First-principles data

* gas-phase dissociative ionization e⁻ + Mo(O)MeCl → MoOCl⁺ + CH3 + 2 e⁻: CCSD(T)//ωB97X-D3(BJ) (remark: not checked against measurements; some of this molecule's thresholds have a large triples correction) 0 K thermochemical limit for the reaction 11.11 eV
* process VOF<sub>2</sub>(g) + e⁻ → VF<sub>2</sub>(g) + O⁺(g) + 2e⁻: PBE0-D3(BJ)//ωB97X-D3(BJ) (remark: not checked against measurements) 0 K thermochemical limit for the reaction 19.37 eV